First-principles data

r2SCAN run on monoclinic ZnAlSiN3 (space group P2_1, #4) finished: net moment = 0.00 μB per atom
r2SCAN run on Mg2ZnN2 (space group I4/mmm) finished: net moment = 0.00 μB per atom
r2SCAN+U+rVV10 run on Mn2TiSi4O12 (space group P-1) finished: net moment = 0.00 μB per atom
r2SCAN run on vaterite-type YBO3 (space group C2/c, #15) finished: net moment = 0.00 μB per atom
r2SCAN run on cubic PaCo2Ga (space group Fm-3m, #225) finished: net moment = 0.51 μB per atom
SCAN run on monoclinic LiRh3O6 (space group C2/m, #12) (remark: the magnetic order is undecided) finished: net moment = 0.00 μB per atom
r2SCAN run on monoclinic Ba24IrO(BO2)(BO3)7P7 (space group Cm, #8) finished: net moment = 0.00 μB per atom
r2SCAN+rVV10 run on rhombohedral BSe (space group R-3m, #166) finished: net moment = 0.00 μB per atom